crystal  symmetry  case  theory  remark  result
beta-Ga₂O₃  -  Li substitutional on Ga paired with a Ca substitutional on Ga, charge -2, spin 1/2, on the Ga site with 4 O at a mean 1.84 Å and the Ga site with 6 O at a mean 2.00 Å, about C1 symmetry, nucleus: Ca with 6 O at 2.15 to 2.36 Å, part of the defect, 2.28 Å from the atom with the most spin  DD-PBE0 on HSE06 geometries  the isotropic part lacks core polarization  isotropic ⁴³Ca hyperfine coupling a 3.78 MHz; axial ⁴³Ca hyperfine coupling b (A∥ = a + 2b) 0.14 MHz
amorphous In-Ga-Zn oxide (In:Ga:Zn = 2:1:3)  -  O atom (bonded to 1 Ga and 3 Zn at 1.81 to 2.13 Å), defect-free, quenched sample 5  HSE06 on r2SCAN geometries  such values missed their lab check; a learned potential made the glass  quadrupole coupling C_Q of ¹⁷O 4.27 MHz
bare Ge(100), with buckled dimers (p(2×2))  -  band of the antisymmetric C-H stretch of CH3 bonded to N (the lower in wavenumber of 2 such; one mode per cell) at the reacting site after the step Hf(NEtMe)4 → Hf(NEtMe)3* + NEtMe*, 1.3 nm² cell  DFT (PBEsol)  another conformer than in r2SCAN+rVV10; the product may have lower forms  mean length of the stretching bonds 1.112 Å
m-HfO₂  -  Si substitutional on Hf paired with an Al substitutional on Hf, charge 0, spin 1/2, about C1 symmetry, nucleus: Si with 4 O at 1.64 to 1.66 Å, part of the defect, 2.87 Å from the atom with the most spin  hybrid DFT (HSE06)  a lower, rearranged state exists  net spin on the atom (in its Voronoi cell) -0.006 electrons; net s spin on the atom (in its PAW sphere) -0.002 electrons; net p spin on the atom (in its PAW sphere) -0.004 electrons; net d spin on the atom (in its PAW sphere) 0.001 electrons
reaction ZrCp2Cl2(g) + 17/2 SiH2Cl2(g) → ZrSi2(s) + 13/2 SiCl2(g) + 5 C2H4(g) + 1/2 H2(g) + 6 HCl(g)  -  -  rev-vdW-DF2  this method missed its lab check, putting depositions too far uphill  electronic reaction energy 15.02 eV; reaction free energy with each gas at 1 bar (200 °C) 8.75 eV; reaction free energy with each gas at 1 bar (300 °C) 7.45 eV; reaction free energy with each gas at 1 bar (400 °C) 6.16 eV
elementary step Ir(acac)(CO)₂(ads) → Ir(CO)₂(ads) + acac(ads) on CO-precovered Ir(211) (7.7 CO/nm²)  -  1.82 nm² cell, acac: acetylacetonate  rev-vdW-DF2  this method missed its lab check on clean surfaces' barriers; an adsorbed state may be short-lived; it may split as it lands  activation barrier from the adsorbed reactant 0.25 eV
the gas-phase ion-pair formation e⁻ + P(NMe2)2 → P(NMe2)⁻ + NMe2⁺ (rearranged) + e⁻  -  -  PBE0-D3(BJ)//ωB97X-D3(BJ)  not checked against measurements  thermochemical threshold energy at 0 K 7.98 eV
single Au adatom at a triangular-microfacet step edge (B step) on the (111) face of Al  -  -  transition-state theory on RPBE with r2SCAN+rVV10's prefactor  the same calculation in r2SCAN+rVV10 missed its lab check on barriers  rate per path of hopping on the terrace (25 °C) 2.6e+10 s⁻¹; rate per path of hopping on the terrace (100 °C) 5.7e+10 s⁻¹
lone Cr ad-atom on Pd(100)  -  -  RPBE  the same calculation in r2SCAN+rVV10 missed its lab check on metal adatoms; the slab's magnetism may be an artefact  adsorption energy from the free atom (negative if bound) -3.052 eV
gas-phase reaction of ZnCl₂ with (CH₃)₃CNH₂ giving Zn((CH₃)₃CNH)Cl and HCl  -  -  collision-limit rate theory on ωB97M-V//ωB97X-D3(BJ)  this method missed its lab check on rates; no saddle was found, and the real rate may be far lower  log10 of an upper bound on the reaction probability per collision (100 °C, high-pressure limit) -13.9; log10 of an upper bound on the reaction probability per collision (200 °C, high-pressure limit) -10.9; log10 of an upper bound on the reaction probability per collision (300 °C, high-pressure limit) -9.0; log10 of an upper bound on the reaction probability per collision (400 °C, high-pressure limit) -7.6
single W adatom on the Ta(110) surface alloy with 25 at.% Ag in the outermost layer  -  -  DFT (PBEsol)  not checked against measurements; the added element's arrangement is assumed  hopping diffusion barrier in the easiest direction 1.318 eV; barrier for exchange with a surface atom 0.733 eV
transition state of the gas-phase reaction Hf(CH3O)(MeCp)2(CH3) + HOSiH2OSiH2OH → Hf(OSiH2OSiH2OH)(CH3O)(MeCp)(CH3) + MeCpH  -  singlet path, step 2 of 2; path: direct proton transfer from the second OH; second reactant: a molecular model of a pair of neighbouring silanols; surface modeled: silica; MeCpH: 1-methylcyclopentadiene  ωB97X-D3(BJ)  -  Hf-C distance (bond that the reaction breaks) 4.62 Å; Hf-C Mayer bond order (bond that the reaction breaks) 0.00; H-O distance (shorter bond that the reaction breaks) 1.21 Å; H-O Mayer bond order (shorter bond that the reaction breaks) 0.45; H-O distance (longer bond that the reaction breaks) 4.27 Å; H-O Mayer bond order (longer bond that the reaction breaks) 0.00
oxygen vacancy in amorphous In–Y–O (In:Y = 5:1)  -  electron chemical potential at the CBM, 11 sampled sites that can bind excess electrons  hybrid DFT (HSE06)  a learned potential made the glass; not checked against measurements  share of sites whose stable charge is +2 82 %; share of sites whose stable charge is 0 18 %
Ge adatom on free-standing monolayer h-BN  -  -  r2SCAN+rVV10  such values missed their lab check  transition level above valence band (+2/+1) -1.82 eV; transition level relative to the vacuum level (+2/+1) -7.86 eV; transition level above valence band (+1/0) 0.67 eV; transition level relative to the vacuum level (+1/0) -5.37 eV; transition level above valence band (0/-1) 4.40 eV; transition level relative to the vacuum level (0/-1) -1.64 eV
CH₂OH(ads) on (CH₃)₃CN-precovered Mo(321) with a (CH₃)₃CN areal density of 3.0 × 10^14 cm⁻²  -  supercell area of 1.67 nm²  rev-vdW-DF2  this method missed its lab check on clean surfaces; the layer has a lower arrangement that the search missed; the search may have missed a lower arrangement of the layer  formation energy (against CH4(g), H2O(g) and H2(g)) 0.37 eV
hydroxylated (001) face of monoclinic-phase ZrO₂ with bridge-bonded OH at an areal density of 7.5 nm⁻²  -  band of the O-H stretch of hydrogen-bonded OH bonded to two Zr (the higher in wavenumber of 2 such; one mode per cell) at the reacting site after the step O-H* + MoO2Cl2 → O-MoO2Cl* + HCl, 1.1 nm² surface cell  rev-vdW-DF2  such values missed their lab check in r2SCAN+rVV10; the product may have lower forms  harmonic wavenumber 3264 cm-1
HfZrO4  Pc  Si on Hf's site next to a vacancy of O, on the O site with 2 Hf + 2 Zr neighbours at a mean 2.19 Å, net spin 1 μB at charge +1 and 0 μB at charge 0, in a metastable form at charge 0  DFT (r2SCAN)  one charge is never the lowest (negative U)  mass-weighted displacement ΔQ between the charge states (+1/0) 2.17 amu^½ Å; largest displacement of an atom between the charge states (+1/0) 0.10 Å
H interstitial in 5:1:3 (In:Ga:Zn) amorphous In-Ga-Zn oxide  -  168-atom model no. 4, E_F = E_CBM, chemical potential from ½H₂  DFT (r2SCAN)  a learned potential made the glass; the activation energy is too high, to judge by measurements  lowest formation energy plus long-range migration barrier (charge +1) -0.31 eV
Si₂H₆* dissociation to SiH₃SiH₂* + H* on the (111) face of Si-terminated CoSi₂ carrying 1.3 ⁱPr-amd per nm²  -  1.49 nm² cell, iPr-amd: N,N'-diisopropylacetamidinate  rev-vdW-DF2  not checked against measurements  reaction energy (each species adsorbed separately) -0.92 eV
ZnO  P6₃mc  wurtzite, uniaxial tension along [101̄1], all other stress components relaxed  DFT (r2SCAN)  -  transverse strain (perpendicular to the load and to [-12-10], at 1% tensile strain) -0.4 %; transverse strain (perpendicular to the load and to [-12-10], at 2.5% tensile strain) -1.1 %; transverse strain (perpendicular to the load and to [-12-10], at 5% tensile strain) -2.2 %; transverse strain (perpendicular to the load and to [-12-10], at 7.5% tensile strain) -3.4 %; transverse strain (perpendicular to the load and to [-12-10], at 10% tensile strain) -4.7 %; transverse strain (perpendicular to the load and to [-12-10], at 12.5% tensile strain) -6.1 %
a-In-Zn-O (cation ratio In:Zn = 1:5)  -  Zn atom (bonded to 4 O; to 5 O without the defect; 2.56 Å from the defect) at an O vacancy holding one H (charge +1; as H on metal; the missing O was bonded to 4 Zn; nearest metals Zn at 1.9 Å, Zn at 1.9 Å, Zn at 2.1 Å, Zn at 2.6 Å and Zn at 3.2 Å)  DFT (r2SCAN)  not checked against measurements; a learned potential made the glass; without the cell's charged background, about 0.2 eV higher per unit of positive charge; with the core hole its sign may differ  initial-state Zn 1s binding-energy shift (relative to its element's mean in the defect-free film) 0.49 eV; initial-state Zn 1s binding-energy shift (relative to the same atom without the defect) 0.59 eV
amorphous CaMgSi2O6  -  reaction Mg-O + NH3 → Mg-NH2 + H-O of one molecule with one Mg-O bond, mean over 3 typical bonds  rev-vdW-DF2 on r2SCAN+rVV10 geometries  the same calculation in r2SCAN+rVV10 missed its lab check on reaction energies; a learned potential made the glass; the search is unsure in glasses with a metal; many such bonds gave no path; at some sites the attacked bond doesn't fully break; at some sites the product is barely a minimum  reaction energy (from the free gas and the empty glass, negative if favourable) 1.77 eV
3C-SiC  F-43m  interstitial Si, 3C polytype, charge +3, spin 1/2, about C3v symmetry, nucleus: C with 4 Si at 1.87 to 1.91 Å, 4.73 Å from the atom with the most spin, mean of 3 alike  r2SCAN on HSE06 geometries  the cell is far too small for this state; in a test radical the isotropic part was over 25% off the all-electron value  isotropic ¹³C hyperfine coupling a 22.1 MHz; axial ¹³C hyperfine coupling b (A∥ = a + 2b) 0.04 MHz
otherwise hydrogen-terminated Ge(001) 2x1 surface  -  reaction Ge2H6(g) → GeH3* + GeH3* (dissociative adsorption; GeH3 goes to the Ge atom and GeH3 to the Sn atom) at neighbouring atoms of two dimers in one row (bare Ge and bare Sn), 2.56 nm² supercell  transition-state theory on RPBE//r2SCAN+rVV10  r2SCAN+rVV10 missed its lab check on barriers; a lower path may exist  log10 of the rate of crossing the barrier in s⁻¹ (from the gas at 1 Torr, per free site, 300 °C) -9.5; log10 of the rate of crossing the barrier in s⁻¹ (from the gas at 1 Torr, per free site, 400 °C) -7.9; log10 of the rate of crossing the barrier in s⁻¹ (from the gas at 1 Torr, per free site, 500 °C) -6.7